When Pb substituting for Pt in CaPt2O4 (P42/mmc) (1 in 8) is calculated with DFT (PBEsol), the substitution energy E_sub is 0.2 eV.

We ran PET-MAD-S 1.6 (machine-learned potential) on the Mo-Al compound Mo3Al4 (I4/mmm) and found that its mean atomic volume is 15 Å^3/atom.

We ran r²SCAN+rVV10 on Ga substituting for Cu in Cu2SiS3 (Cmc21) (1 in 12) and found that its substitution energy E_sub is 1.8 eV.

When Al at the Ge position (AlGe) in yttrium germanide Y5Ge3 (P6_3/mcm) (on 1 of 12 sublattice sites) is calculated with r²SCAN+rVV10, the DOS within ~0.4 eV of EF is 0.536 states/eV per atom.

We ran r2SCAN meta-GGA on the (11-20) face of Hf-Ta-Nb compound HfTaNb (P3m1) (thickness t = 11.7 Å) and found that its surface energy is 2.2 J/m^2.

We ran PET-OMat-S (machine-learned potential) on neutral antisite Sn on the Ge sublattice (SnGe) in GeSi2Sn3 (I-4m2) (30-atom cell, chemical potentials of the pure elements) and found that its ΔEf is 0.2 eV.

We ran r2SCAN meta-GGA on Au substituting for Cu (site 3 of 4) in Pt3Cu4Al (R3m) (6.25% Au) and found that its a-axis length is 2.733 Å, its lattice constant c is 50.77 Å, its average nearest-neighbor distance at the 12-coordinate dopant site is 2.667 Å and its volume change per atom is 1.207 %.

When Sc2AuGa3 (P3m1) is calculated with AM05 (remark: doubtful: it includes the strain energy of another functional's geometry), the formation energy per atom is -0.7 eV atom⁻¹.

When Nb at the Sc position (NbSc) in Sc-Cu-In compound ScCuIn (P6_3/mmc) (on 1 of 12 sublattice sites) is calculated with DFT-LDA, the DOS within ~0.4 eV of EF is 0.654 states/eV per atom.

When B2MnO6Ti (R-3) is calculated with HSEsol, the calculated max. energy gap near EF is 3.039 eV, the calculated gap between the highest occupied and lowest unoccupied levels is 3.039 eV and the maximum site-projected spin moment is 4.464 μ_B.

We ran optB86b-vdW on Ag at the Mg position (AgMg) (4-fold site) in BMg3N3 (P4/mmm) (on 1 of 24 sublattice sites) (remark: doubtful: it includes the strain energy of another functional's geometry) and found that its substitution energy E_sub is 3.5 eV.

When Cl at the C position (ClC) in AgBC4N4 (P-43m) (with 3.57% chlorine) is calculated with r2SCAN meta-GGA, the net spin magnetization integrated over the cell is 1 μ_B and the maximum site-projected spin moment is 0.607 μ_B.

When neutral C at an interstitial site (C_i) in hafnium aluminum nitride Hf5Al2N3 (R-3m) (40 atoms/cell) is calculated with r2SCAN meta-GGA, the DOS within ~0.4 eV of EF is 0.320 states/eV per atom.

We ran rVV10 on BrClO6Tl2 (R3m) and found that its directional harmonic mean hole mass ⟨1/mh*⟩⁻¹ is 1.486 mₑ.

When Fe at the W position (FeW) (next to 6 S) in SSeW (P-6m2) (on 1 of 8 sublattice sites) is calculated with r²SCAN+D3(BJ), the net spin magnetization integrated over the cell is 2.071 μ_B and the maximum site-projected spin moment is 2.566 μ_B.

When a neutral Sr self-interstitial (Sr_i) in strontium indium germanide Sr2In7Ge (P-4m2) (30-atom cell, chemical potentials of the pure elements) is calculated with PET-MAD-S 1.6 (machine-learned potential), the ΔEf is 2.8 eV.